DFT results

Compound & Space group & System & Method & Result \\
\hline
TaSr$_3$Sb$_3$O & Pnma & - & AMSET without the carriers' screening of phonons (r²SCAN's bands fitted to HSE06's, with spin-orbit coupling) & μ$_p$ at 600 K from AMSET 7 cm²/Vs; AMSET power factor S²σ at optimal hole doping at 600 K 2.9 μW/(cm K²); S (AMSET, p = 10¹⁹ cm⁻³, T = 600 K) 378 μV/K; ZT_max (p-type, T = 600 K, κ$_{ph}$ assumed) 0.16; hole mobility μ$_h$ at 600 K along the second-highest-mobility axis (AMSET) 7 cm²/Vs; intrinsic hole–polar-phonon scattering rate at 600 K 233.6 per ps \\
Sc2SeS2 & Immm & - & AMSET without the carriers' screening of phonons (r²SCAN's bands fitted to HSE06's, with spin-orbit coupling) & μ$_p$ at 600 K from AMSET 20 cm²/Vs; AMSET power factor S²σ at optimal hole doping at 600 K 9.3 μW/(cm K²); S (AMSET, p = 10¹⁹ cm⁻³, T = 600 K) 342 μV/K; ZT_max (p-type, T = 600 K, κ$_{ph}$ assumed) 0.38; hole mobility μ$_h$ at 600 K along the second-highest-mobility axis (AMSET) 18 cm²/Vs; intrinsic hole–polar-phonon scattering rate at 600 K 156.7 per ps \\
MgCu$_2$GeTe$_4$ & I-42m & temperature: 600, carriers: holes, doping: 19 & AMSET, without screening, in r²SCAN with spin-orbit coupling & μ$_p$ at 600 K from AMSET 125 cm²/Vs; S (AMSET, p = 10¹⁹ cm⁻³, T = 600 K) 265 μV/K; AMSET power factor S²σ at optimal hole doping at 600 K 30.6 μW/(cm K²) \\
InKBr$_4$ & Pnna & - & AMSET without the carriers' screening of phonons (r²SCAN's bands fitted to HSE06's, with spin-orbit coupling) & μ$_p$ at 600 K from AMSET 0.0 cm²/Vs; AMSET power factor S²σ at optimal hole doping at 600 K 0.3 μW/(cm K²); S (AMSET, p = 10¹⁹ cm⁻³, T = 600 K) 468 μV/K; ZT_max (p-type, T = 600 K, κ$_{ph}$ assumed) 0.02; hole mobility μ$_h$ at 600 K along the second-highest-mobility axis (AMSET) 0.0 cm²/Vs; intrinsic hole–polar-phonon scattering rate at 600 K 1460.7 per ps \\
chalcopyrite ZnSiAs$_2$ & - & - & AMSET without the carriers' screening of phonons (r²SCAN's bands fitted to HSE06's, with spin-orbit coupling) & μ$_p$ at 600 K from AMSET 131 cm²/Vs; AMSET power factor S²σ at optimal hole doping at 600 K 40.2 μW/(cm K²); S (AMSET, p = 10¹⁹ cm⁻³, T = 600 K) 358 μV/K; ZT_max (p-type, T = 600 K, κ$_{ph}$ assumed) 0.98; hole mobility μ$_h$ at 600 K along the second-highest-mobility axis (AMSET) 121 cm²/Vs; intrinsic hole–polar-phonon scattering rate at 600 K 27.2 per ps \\
ordered BeTe$_{0.75}$Se$_{0.25}$ & P-4m2 & - & AMSET without the carriers' screening of phonons (r²SCAN's bands fitted to HSE06's, with spin-orbit coupling) & μ$_p$ at 600 K from AMSET 76 cm²/Vs; AMSET power factor S²σ at optimal hole doping at 600 K 12.8 μW/(cm K²); S (AMSET, p = 10¹⁹ cm⁻³, T = 600 K) 317 μV/K; ZT_max (p-type, T = 600 K, κ$_{ph}$ assumed) 0.50; hole mobility μ$_h$ at 600 K along the second-highest-mobility axis (AMSET) 81 cm²/Vs; intrinsic hole–polar-phonon scattering rate at 600 K 41.2 per ps \\
PbK & I4$_1$/acd & - & AMSET without the carriers' screening of phonons (r²SCAN's bands fitted to HSE06's, with spin-orbit coupling) & μ$_p$ at 600 K from AMSET 5 cm²/Vs; AMSET power factor S²σ at optimal hole doping at 600 K 2.7 μW/(cm K²); S (AMSET, p = 10¹⁹ cm⁻³, T = 600 K) 394 μV/K; ZT_max (p-type, T = 600 K, κ$_{ph}$ assumed) 0.15; hole mobility μ$_h$ at 600 K along the second-highest-mobility axis (AMSET) 6 cm²/Vs; intrinsic hole–polar-phonon scattering rate at 600 K 179.2 per ps \\
Be$_2$CdSe$_3$ & Cmc2$_1$ & temperature: 600, bands: hse06, carriers: holes, doping: 19 & AMSET without the carriers' screening of phonons (r²SCAN's bands fitted to HSE06's, with spin-orbit coupling) & μ$_p$ at 600 K from AMSET 14 cm²/Vs; hole mobility μ$_h$ at 600 K along the second-highest-mobility axis (AMSET) 15 cm²/Vs; fraction of hole scattering due to polar phonons in the pure crystal at 600 K 97 %; intrinsic hole–polar-phonon scattering rate at 600 K 158.6 per ps; hole mobility at p = 10¹⁹ cm⁻³ and 600 K (AMSET) 12 cm²/Vs; AMSET electrical conductivity at 600 K for a hole concentration of 10¹⁹ cm⁻³ 18 S/cm \\
Ga$_2$GeSe & I-42d & - & AMSET without the carriers' screening of phonons (r²SCAN's bands fitted to HSE06's, with spin-orbit coupling) & μ$_p$ at 600 K from AMSET 40 cm²/Vs; AMSET power factor S²σ at optimal hole doping at 600 K 45.2 μW/(cm K²); S (AMSET, p = 10¹⁹ cm⁻³, T = 600 K) 445 μV/K; ZT_max (p-type, T = 600 K, κ$_{ph}$ assumed) 1.14; hole mobility μ$_h$ at 600 K along the second-highest-mobility axis (AMSET) 40 cm²/Vs; intrinsic hole–polar-phonon scattering rate at 600 K 60.6 per ps \\
AgLuSe$_2$ & P2$_1$2$_1$2$_1$ & - & AMSET without the carriers' screening of phonons (r²SCAN's bands fitted to HSE06's, with spin-orbit coupling) & μ$_p$ at 600 K from AMSET 10 cm²/Vs; AMSET power factor S²σ at optimal hole doping at 600 K 3.0 μW/(cm K²); S (AMSET, p = 10¹⁹ cm⁻³, T = 600 K) 319 μV/K; ZT_max (p-type, T = 600 K, κ$_{ph}$ assumed) 0.15; hole mobility μ$_h$ at 600 K along the second-highest-mobility axis (AMSET) 9 cm²/Vs; intrinsic hole–polar-phonon scattering rate at 600 K 252.0 per ps \\
AlInCu$_2$Se$_3$S & P1 & - & AMSET without the carriers' screening of phonons (r²SCAN's bands fitted to HSE06's, with spin-orbit coupling) & μ$_p$ at 600 K from AMSET 16 cm²/Vs; AMSET power factor S²σ at optimal hole doping at 600 K 21.4 μW/(cm K²); S (AMSET, p = 10¹⁹ cm⁻³, T = 600 K) 472 μV/K; ZT_max (p-type, T = 600 K, κ$_{ph}$ assumed) 0.77; hole mobility μ$_h$ at 600 K along the second-highest-mobility axis (AMSET) 15 cm²/Vs; intrinsic hole–polar-phonon scattering rate at 600 K 105.6 per ps \\
Sn$_3$BaS$_4$ & Pm & - & AMSET without the carriers' screening of phonons (r²SCAN's bands fitted to HSE06's, with spin-orbit coupling) & μ$_p$ at 600 K from AMSET 19 cm²/Vs; AMSET power factor S²σ at optimal hole doping at 600 K 4.5 μW/(cm K²); S (AMSET, p = 10¹⁹ cm⁻³, T = 600 K) 311 μV/K; ZT_max (p-type, T = 600 K, κ$_{ph}$ assumed) 0.24; hole mobility μ$_h$ at 600 K along the second-highest-mobility axis (AMSET) 24 cm²/Vs; intrinsic hole–polar-phonon scattering rate at 600 K 192.0 per ps \\
SnNiTh & F-43m & - & AMSET without the carriers' screening of phonons (r²SCAN's bands fitted to HSE06's, with spin-orbit coupling) & μ$_p$ at 600 K from AMSET 366 cm²/Vs; AMSET power factor S²σ at optimal hole doping at 600 K 95.2 μW/(cm K²); S (AMSET, p = 10¹⁹ cm⁻³, T = 600 K) 170 μV/K; ZT_max (p-type, T = 600 K, κ$_{ph}$ assumed) 1.00; hole mobility μ$_h$ at 600 K along the second-highest-mobility axis (AMSET) 366 cm²/Vs; intrinsic hole–polar-phonon scattering rate at 600 K 14.7 per ps \\
KAs & P212121 & - & AMSET without the carriers' screening of phonons (r²SCAN's bands fitted to HSE06's, with spin-orbit coupling) & μ$_p$ at 600 K from AMSET 3 cm²/Vs; AMSET power factor S²σ at optimal hole doping at 600 K 2.8 μW/(cm K²); S (AMSET, p = 10¹⁹ cm⁻³, T = 600 K) 439 μV/K; ZT_max (p-type, T = 600 K, κ$_{ph}$ assumed) 0.15; hole mobility μ$_h$ at 600 K along the second-highest-mobility axis (AMSET) 1 cm²/Vs; intrinsic hole–polar-phonon scattering rate at 600 K 460.5 per ps \\
Si2TeS2 & Cc & - & AMSET without the carriers' screening of phonons (r²SCAN's bands fitted to HSE06's, with spin-orbit coupling) & μ$_p$ at 600 K from AMSET 5 cm²/Vs; AMSET power factor S²σ at optimal hole doping at 600 K 6.7 μW/(cm K²); S (AMSET, p = 10¹⁹ cm⁻³, T = 600 K) 471 μV/K; ZT_max (p-type, T = 600 K, κ$_{ph}$ assumed) 0.31; hole mobility μ$_h$ at 600 K along the second-highest-mobility axis (AMSET) 6 cm²/Vs; intrinsic hole–polar-phonon scattering rate at 600 K 217.4 per ps \\
Cu2CdGeTeS3 & Cm & - & AMSET without the carriers' screening of phonons (r²SCAN's bands fitted to HSE06's, with spin-orbit coupling) & μ$_p$ at 600 K from AMSET 22 cm²/Vs; AMSET power factor S²σ at optimal hole doping at 600 K 24.1 μW/(cm K²); S (AMSET, p = 10¹⁹ cm⁻³, T = 600 K) 451 μV/K; ZT_max (p-type, T = 600 K, κ$_{ph}$ assumed) 0.80; hole mobility μ$_h$ at 600 K along the second-highest-mobility axis (AMSET) 17 cm²/Vs; intrinsic hole–polar-phonon scattering rate at 600 K 94.5 per ps \\